DFT results

Within r2SCAN+rVV10 with HSE06 band edges, Sb on Se's site in Na3SiSe4 [P21/c] (site 4e at 0.48 0.15 0.22) is found to have a FWHM at room temperature of the luminescence from hole capture by a centre of charge -1 of 0.39 eV. A vacant carbon site in wurtzite SiC was studied in HSE (remark: further charges may be stable), where its FWHM at room temperature of the luminescence from hole capture by a centre of charge +1 equals 0.45 eV. Sm on Ba's site in Ba2TiO4 [P21/c] (site 4e at 0.03 -0.0 0.3) was studied in r2SCAN with HSE06 band edges, where its FWHM at room temperature of the luminescence from hole capture by a centre of charge 0 equals 0.72 eV. Ti on Nb's site in Li3NbO4 [P2/c] was studied in r2SCAN with HSE06 band edges (remark: further charges may be stable), where its full width at half maximum of the emission band at room temperature for electron capture at charge 0 equals 0.79 eV. Within r2SCAN with HSE06 band edges, oxygen-site nitrogen in ScTaO$_{4}$ [Pnc2] (site 4c at 0.34 0.74 0.56) (remark: further charges may be stable) is found to have a full width at half maximum of the emission band at room temperature for electron capture at charge 0 of 0.69 eV. Pb on Bi's site in Ba2BiSbO6 [C2/m] was studied in r2SCAN with HSE06 band edges (remark: further charges may be stable), where its full width at half maximum of the emission band at room temperature for electron capture at charge 0 equals 0.52 eV. A vacant barium site in Ba$_{6}$Te$_{3}$SeS$_{2}$ [C2/m] (site 8j at 0.25 0.33 0.73) was studied in r2SCAN+rVV10 with HSE06 band edges, where its full width at half maximum of the emission band at room temperature for electron capture at charge -1 equals 0.34 eV. A vacant phosphorus site in Sb$_{4}$(P$_{2}$Se$_{6}$)$_{3}$ [P2$_{1}$/c] (site 4e at 0.25 0.65 0.69) was studied in r2SCAN+rVV10 with HSE06 band edges, where its full width at half maximum of the emission band at room temperature for electron capture at charge 0 equals 0.42 eV. Within r2SCAN with HSE06 band edges, Li on Zn's site in Zn2As2O7 [C2/c] (site 8f at 0.18 0.31 0.71) (remark: further charges may be stable) is found to have a full width at half maximum of the emission band at room temperature for electron capture at charge 0 of 0.75 eV. A vacant strontium site in Sr$_{2}$ScGaO$_{5}$ [Ima2] was studied in r2SCAN with HSE06 band edges (remark: further charges may be stable), where its full width at half maximum of the emission band at room temperature for electron capture at charge -1 equals 0.69 eV. Within r2SCAN with HSE06 band edges, interstitial H in BaMoO4 [P21/m] (remark: further charges may be stable) is found to have a FWHM at room temperature of the luminescence from hole capture by a centre of charge -1 of 0.90 eV. Tin-site antimony in kesterite Ag$_{2}$ZnSnS$_{4}$ was studied in r2SCAN with HSE06 band edges, where its FWHM at room temperature of the luminescence from hole capture by a centre of charge 0 equals 0.34 eV.